Computed values

At the r2SCAN ΔSCF on r2SCAN+rVV10 geometries level, an O atom (bonded to C) of intact adsorbed W(CO)6 on hydroxylated m-HfO2(-111) slab with 2.3 singly coordinated and 2.3 bridge-bonded OH groups per nm² of surface (surface coverage 0.76 nm⁻²) (remark: its lab check passed, but had no case like this; a bond of the surface opens) shows a BE(O 1s) relative to E_vac of the surface prior to adsorption (single-line experimental calibration) of 537.91 eV, an EB(O 1s) − EB(substrate O 1s) of 2.71 eV, an O 1s initial-state shift vs. the substrate line of 2.17 eV and a ΔBE_final(O 1s) vs. substrate peak of 0.54 eV.
According to HSE06 ΔSCF on r2SCAN+rVV10 geometries, a surface O atom (bonded to Cl of the adsorbate; 1.3 Å above the adsorbate-free surface's top heavy atom) beside reacted ClF3 (split into ClFO (with O from the slab, with no bond to the surface) and 2 × F (on Si)) on dried amorphous SiO2, with strained, exposed Si and 1.4 free OH per nm² (coverage 0.69 per nm²) (remark: its lab check passed, but had no case like this; one small patch, and a learned potential made the glass; the surface is metastable, as it has a lower form; other products may be lower; less sure, as electrons probably drifted into a level that the hole pulls down) has a BE(O 1s) relative to E_vac of the surface prior to adsorption (single-line experimental calibration) of 539.77 eV and an EB(O 1s) − EB(substrate O 1s) of 1.61 eV.
According to r2SCAN ΔSCF on r2SCAN+rVV10 geometries, a surface O atom (bonded to H and 2 Al; donating an H bond to O; 1.3 Å below the surface's top heavy atom) of amorphous Al2O3 with 7.2 OH per nm² (remark: one small patch, and a learned potential made the glass; the surface is metastable, as it has a lower form) has an O 1s ionization potential (IP, relative to vacuum, aligned to one experimental line) of 537.32 eV, an EB(O 1s) − EB(substrate O 1s) of 1.29 eV, an O 1s initial-state shift vs. the substrate line of 0.54 eV and a ΔBE_final(O 1s) vs. substrate peak of 0.75 eV.